DFT results

ωB97M-V/SMD//B3LYP-D4 predicts that the aqueous oxidation of the Si-Si bond of Si(GeH3)2(OH)-SiH3 (a cluster model of SiGe) by H2O2 (3 further explicit waters, etchant at 1 mol/L, multistep oxidation) (remark: this method missed its lab check) has a complexation free energy at 25 °C (reactant complex minus separated reactants) of 22.3 kJ mol⁻¹, a ΔG of the adduct intermediate with respect to the separate reactants at 25 °C of 78.1 kJ mol⁻¹, a Gibbs free energy of TS2 (Si–O formation, Si–Si and O–O cleavage, H transfer) relative to the separated reactants at 25 °C of 113.4 kJ mol⁻¹ and a Gibbs free energy of the product complex relative to the separated reactants at 25 °C of -500.6 kJ mol⁻¹.
ωB97M-V/SMD//B3LYP-D4 predicts that HF-mediated Mo–O bond scission in the MoO3 model cluster MoO2(OH)-OMoO2OH in water (3 further explicit waters, etchant at 1 mol/L, a path on which the metal first binds the new group) (remark: this method missed its lab check; includes the metal's uptake of water; the metal may hold too few waters; forms with a further bridge, which can be much lower, were left out) has a complexation free energy at 25 °C (reactant complex minus separated reactants) of 24.1 kJ mol⁻¹, a free energy of TS1 (Mo–F formation with H transfer) relative to the isolated reactants at 25 °C of 31.0 kJ mol⁻¹, a relative free energy of the pre-cleavage intermediate carrying a new non-aqua ligand on the metal (25 °C, sum of isolated reactants set to zero) of -25.1 kJ mol⁻¹, a Gibbs energy of the Mo–O cleavage transition state (TS2) at 25 °C measured from the reactants at infinite separation of 41.9 kJ mol⁻¹ and a Gibbs free energy of the product complex relative to the separated reactants at 25 °C of 25.4 kJ mol⁻¹.
r2SCAN-D4/SMD//B3LYP-D4 predicts that the aqueous cleavage of the Si-H bond of Si(SiH3)(NH2)(OH)-H (a cluster model of silicon with nitrogen) by water (3 further explicit waters, in pure water, associative path) (remark: this method missed its lab check) has a complexation free energy at 25 °C (reactant complex minus separated reactants) of 10.9 kJ mol⁻¹, a ΔG_TS1 vs. isolated reactants (Si–O bond making plus 2 H transfers, T = 25 °C) of 44.1 kJ mol⁻¹, a ΔG of the adduct intermediate with respect to the separate reactants at 25 °C of -11.0 kJ mol⁻¹, a Gibbs free energy of TS2 (Si–H cleavage and 2 H transfers) relative to the separated reactants at 25 °C of 53.0 kJ mol⁻¹ and a Gibbs free energy of the product complex relative to the separated reactants at 25 °C of -98.5 kJ mol⁻¹.
LC-ωPBE-D3(BJ)/SMD//B3LYP-D4 predicts that Ge–Si hydrolysis (cluster: GeH2(SiH3)-SiH3, model for: SiGe, reagent and solvent: water) (3 further explicit waters, in pure water, direct path with no adduct) (remark: this method missed its lab check) has a complexation free energy at 25 °C (reactant complex minus separated reactants) of 20.6 kJ mol⁻¹, a Gibbs energy at 25 °C of transition state 1 (Ge–O formation with Ge–Si scission) with respect to the infinitely separated reactants of 207.0 kJ mol⁻¹, a ΔG(separated reactants → intermediate) at 25 °C, with the bond cleaved and a new substituent on the central atom of 195.2 kJ mol⁻¹ and a Gibbs free energy of the product complex relative to the separated reactants at 25 °C of 31.5 kJ mol⁻¹.
DLPNO-CCSD(T)/CBS//B3LYP-D4 plus ωB97M-V/SMD solvation predicts that HF-mediated Si–O bond scission in the SiO2 model cluster Si(OSiH3)2(OH)-OH in water (3 further explicit waters, etchant at 1 mol/L, associative path) (remark: this method missed its lab check) has a complexation free energy at 25 °C (reactant complex minus separated reactants) of 26.1 kJ mol⁻¹, a free energy of TS1 (Si–F formation with H transfer) relative to the isolated reactants at 25 °C of 68.2 kJ mol⁻¹, a Gibbs free energy of the first intermediate (adduct) relative to the separated reactants at 25 °C of 52.0 kJ mol⁻¹, a ΔG(separated reactants → TS2) at 25 °C with 2 H transfers in TS2 of 67.7 kJ mol⁻¹, a second-intermediate free energy referenced to the free reactants (adduct, 25 °C) of 26.2 kJ mol⁻¹ and a ΔG(TS3, Si–O cleavage) vs. separated reactants at 25 °C of 37.5 kJ mol⁻¹.
ωB97M-V/C-PCM//B3LYP-D4 predicts that the Si-O bond-breaking step in wet etching of low-k OSG (modeled by the Si(CH3)(OH)2-OSiH3 cluster) by aqueous F⁻ (3 further explicit waters, etchant at 1 mol/L, associative path) (remark: this method missed its lab check) has a complexation free energy at 25 °C (reactant complex minus separated reactants) of 13.5 kJ mol⁻¹, a ΔG_TS1 relative to the sum of the isolated reactants (Si–F bond making, T = 25 °C) of 54.7 kJ mol⁻¹, a ΔG of the adduct intermediate with respect to the separate reactants at 25 °C of 38.5 kJ mol⁻¹, a Gibbs energy of the Si–O cleavage transition state (TS2) at 25 °C measured from the reactants at infinite separation of 60.1 kJ mol⁻¹ and a Gibbs free energy of the product complex relative to the separated reactants at 25 °C of 27.0 kJ mol⁻¹.
ωB97M-V/SMD//B3LYP-D4 gives the NH3-aided breaking of the Si-Si bond by H2O under aqueous conditions in silicon modeled as the cluster SiH2(SiH3)-SiH3 (3 further explicit waters, etchant at 1 mol/L, associative path) (remark: this method missed its lab check) a complexation free energy at 25 °C (reactant complex minus separated reactants) of 28.8 kJ mol⁻¹, a ΔG_TS1 relative to the sum of the isolated reactants (Si–O bond making, T = 25 °C) of 79.5 kJ mol⁻¹, a Gibbs free energy of the first intermediate (adduct) relative to the separated reactants at 25 °C of 74.2 kJ mol⁻¹, a G_rel of the second TS (Si–Si bond rupture, 25 °C, zero at the isolated reactants) of 85.0 kJ mol⁻¹, a Gibbs free energy of the second intermediate (bond cleaved, new group on the central atom) relative to the separated reactants at 25 °C of 74.4 kJ mol⁻¹ and a G(TS3, H transfer) − G(isolated reactants) at 25 °C of 76.6 kJ mol⁻¹.
ωB97M-V/C-PCM//B3LYP-D4 gives the aqueous cleavage of the Hf-O bond of Hf(OH)3-OTi(OH)3 (a cluster model of doped or mixed HfO2) by H2O2 (keeping its O-O bond) (3 further explicit waters, etchant at 1 mol/L, a path on which the metal first binds the new group) (remark: this method missed its lab check; includes the metal's uptake of water; the metal may hold too few waters; forms with a further bridge, which can be much lower, were left out) a complexation free energy at 25 °C (reactant complex minus separated reactants) of -87.7 kJ mol⁻¹, a ΔG_TS1 vs. isolated reactants (Hf–O bond making plus 2 H transfers, T = 25 °C) of -29.9 kJ mol⁻¹, a ΔG for forming the first intermediate, with the bond unbroken and a new non-water ligand on the metal, from the separate reactants at 25 °C of -87.2 kJ mol⁻¹, a Gibbs energy at 25 °C of the 2nd TS (Hf–O bond formation, 2 hydrogen transfers) minus that of the separated reactants of -25.6 kJ mol⁻¹, a ΔG(IM2) relative to isolated reactants (bond unbroken, new metal-bound group other than H₂O, T = 25 °C) of -52.0 kJ mol⁻¹ and a ΔG(TS3, Hf–O cleavage) vs. separated reactants at 25 °C of 9.7 kJ mol⁻¹.
LC-ωPBE-D3(BJ)/SMD//B3LYP-D4 gives aqueous Ge-H scission on germanium (GeH(GeH3)F-H cluster) with F⁻ as the etching species (3 further explicit waters, etchant at 1 mol/L, associative path) (remark: this method missed its lab check) a complexation free energy at 25 °C (reactant complex minus separated reactants) of 39.8 kJ mol⁻¹, a ΔG of the adduct intermediate with respect to the separate reactants at 25 °C of 25.0 kJ mol⁻¹, a Gibbs energy change from the separated reactants to transition state 2 (Ge–H bond scission accompanied by hydrogen transfer) at 25 °C of 171.0 kJ mol⁻¹ and a Gibbs free energy of the product complex relative to the separated reactants at 25 °C of 7.1 kJ mol⁻¹.
ωB97M-V/C-PCM//B3LYP-D4 predicts that the breaking of the silicon-silicon bond in SiH2(OH)-SiH2SiH3 (a molecular model of silicon) by the F⁻ ion in water (3 further explicit waters, etchant at 1 mol/L, associative path) (remark: this method missed its lab check) has a complexation free energy at 25 °C (reactant complex minus separated reactants) of 20.2 kJ mol⁻¹, a ΔG_TS1 relative to the sum of the isolated reactants (Si–F bond making, T = 25 °C) of 41.3 kJ mol⁻¹, a Gibbs free energy of the first intermediate (adduct) relative to the separated reactants at 25 °C of 24.3 kJ mol⁻¹, a G_rel of the second TS (Si–Si bond rupture, 25 °C, zero at the isolated reactants) of 34.8 kJ mol⁻¹, a Gibbs free energy of the second intermediate (bond cleaved, new group on the central atom) relative to the separated reactants at 25 °C of 21.3 kJ mol⁻¹ and a G(TS3, H transfer) − G(isolated reactants) at 25 °C of 25.3 kJ mol⁻¹.
ωB97M-V/SMD//B3LYP-D4 gives the oxidative attack of peracetic acid on the Si–Sn bond of SiH3–SnH3 (a cluster mimicking SiGeSn) in aqueous medium (3 further explicit waters, etchant at 1 mol/L, one-step oxidation) (remark: this method missed its lab check) a complexation free energy at 25 °C (reactant complex minus separated reactants) of 23.8 kJ mol⁻¹, a Gibbs energy of the transition state relative to the separated reactants (Si-O forms, Sn-O forms, Si-Sn breaks, O-O breaks and 2 H transfers, 25 °C) of 107.1 kJ/mol and a Gibbs free energy of the product complex relative to the separated reactants at 25 °C of -406.1 kJ mol⁻¹.
ωB97M-V/SMD//B3LYP-D4 predicts that the reaction of the OH⁻ anion with Y(OH)2(H2O)–OY(OH)2(H2O) (model compound for Y2O3) that cleaves the Y–O linkage in water (3 further explicit waters, etchant at 1 mol/L, hydrolysis) (remark: this method missed its lab check; includes the metal's uptake of water; the metal may hold too few waters; forms with a further bridge, which can be much lower, were left out) has a complexation free energy at 25 °C (reactant complex minus separated reactants) of -77.1 kJ mol⁻¹, a ΔG‡ (Y–O cleavage, 25 °C, vs. separated reactants) of -39.2 kJ mol⁻¹ and a Gibbs free energy of the product complex relative to the separated reactants at 25 °C of -41.7 kJ mol⁻¹.
PBE0-D3(BJ)/SMD//B3LYP-D4 predicts that the aqueous cleavage of the Ge-Te bond of GeH2(OH)-TeGeH3 (a cluster model of GeTe) by HCl (3 further explicit waters, etchant at 1 mol/L, its parts already together, direct path with no adduct) (remark: this method missed its lab check) has a complexation free energy at 25 °C (reactant complex minus separated reactants) of 7.9 kJ mol⁻¹, a Gibbs free energy of the transition state (Ge–Cl formation, Ge–Te cleavage) relative to the separated reactants at 25 °C of 52.0 kJ mol⁻¹ and a Gibbs free energy of the product complex relative to the separated reactants at 25 °C of 41.8 kJ mol⁻¹.
LC-ωPBE-D3(BJ)/SMD//B3LYP-D4 predicts that the reaction of the HF2⁻ anion with SiF3–OSiH3 (model compound for SiO2) that cleaves the Si–O linkage in water (3 further explicit waters, etchant at 1 mol/L, associative path) (remark: this method missed its lab check) has a complexation free energy at 25 °C (reactant complex minus separated reactants) of 30.7 kJ mol⁻¹, a Gibbs free energy of the first intermediate (adduct) relative to the separated reactants at 25 °C of -16.5 kJ mol⁻¹, a Gibbs energy at 25 °C of the 2nd TS (Si–F bond formation, 2 hydrogen transfers) minus that of the separated reactants of 6.8 kJ mol⁻¹, a second-intermediate free energy referenced to the free reactants (adduct, 25 °C) of -24.5 kJ mol⁻¹, a Gibbs free energy change for forming the third intermediate (adduct) from the isolated reactants at 25 °C of -33.2 kJ mol⁻¹ and a G_rel of the 4th TS (Si–O bond-breaking step, 25 °C, separated reactants as reference) of -5.5 kJ mol⁻¹.
PBE0-D3(BJ)/SMD//B3LYP-D4 predicts that the wet-etch step in which aqueous H3O⁺ hydrolyzes the Si-C bond of a Si(OH)3-C(SiH3)3 cluster representing SiC or SiCO (3 further explicit waters, etchant at 1 mol/L, associative path) (remark: this method missed its lab check; probably too high, as the hydronium must stay beside the bond) has a complexation free energy at 25 °C (reactant complex minus separated reactants) of 22.9 kJ mol⁻¹, a ΔG_TS1 relative to the sum of the isolated reactants (Si–O bond making, T = 25 °C) of 96.8 kJ mol⁻¹, a Gibbs free energy of TS2 (Si–C bond cleavage with 3 H transfers) relative to the separated reactants at 25 °C of 169.0 kJ mol⁻¹ and a Gibbs free energy of the product complex relative to the separated reactants at 25 °C of -32.7 kJ mol⁻¹.
ωB97M-V/C-PCM//B3LYP-D4 gives Si–Ge bond cleavage in SiH2(GeH3)-GeH3 (SiGe cluster model) by HF2⁻ and NH4⁺ in aqueous solution (3 further explicit waters, etchant at 1 mol/L, its parts already together, associative path) (remark: this method missed its lab check) a complexation free energy at 25 °C (reactant complex minus separated reactants) of 49.6 kJ mol⁻¹, a ΔG_TS1 vs. isolated reactants (Si–F bond making plus 2 H transfers, T = 25 °C) of 84.0 kJ mol⁻¹, a Gibbs free energy of the first intermediate (adduct) relative to the separated reactants at 25 °C of 65.0 kJ mol⁻¹, a Gibbs free energy of the second intermediate (bond cleaved, new group on the central atom) relative to the separated reactants at 25 °C of 93.0 kJ mol⁻¹, an INT3 free energy at 25 °C referenced to infinitely separated reactants (after bond scission, with a new group on the reaction center) of 85.9 kJ mol⁻¹ and a Gibbs free energy of the product complex relative to the separated reactants at 25 °C of -40.6 kJ mol⁻¹.